{"formula": "amorphous In-Ga-Zn oxide (In:Ga:Zn = 2:1:1)", "case": "O atom (bonded to 3 In; to 4 In without the defect; 2.21 Å from the defect) at an O vacancy (charge +2; the missing O was bonded to 2 In and 1 Ga; nearest metals In at 2.3 Å, Ga at 2.4 Å, In at 2.4 Å, In at 2.7 Å and Ga at 3.5 Å)", "xc": "DFT-r2SCAN", "remark": "not checked against measurements; a learned potential made the glass; includes a lasting rearrangement of the glass; without the cell's charged background, about 0.2 eV higher per unit of positive charge; with the core hole its sign may differ", "initial-state O 1s binding-energy shift (relative to its element's mean in the defect-free film) [eV]": -0.03, "initial-state O 1s binding-energy shift (relative to the same atom without the defect) [eV]": -0.32}